First-principles data

At the r2SCAN level, M23C6-type Cr21Mo2C6 shows a 4d orbital population per Mo atom (occupied states) of 5.2, a Mo 4d-band center vs. EF (occupied states) of -2.57 eV, a 3d orbital population per Cr atom (occupied states) of 5.1, a Cr 3d-band center vs. EF (occupied states) of -2.39 eV, a 2p orbital population per C atom (occupied states) of 3.4 and a C 2p-band center vs. EF (occupied states) of -4.99 eV. According to r2SCAN+SOC, Ir2CrMo (No. 25) has an orbital moment per Cr atom (M ∥ c) of 0.055 Bohr magnetons and a Cr orbital magnetic moment (spin quantization axis along b) of 0.034 Bohr magnetons.